CHGNet 0.3.0 (machine-learned potential) gives B2 RuAl [#221] (remark: without LO-TO splitting) an ω_max(Γ) of 164 1/cm.
PET-OMAD-S (machine-learned potential) gives Hf5Nb2N7 [#12] an enthalpy of formation of -1.73 eV per atom.
r²SCAN gives Cu2InAlSe4 [#82] a computed energy band gap of 0.71 eV.
mBJ predicts that Sr2HfSnO6 [C2/m] (at 8 GPa) has a conduction-band effective mass of 0.53 mₑ.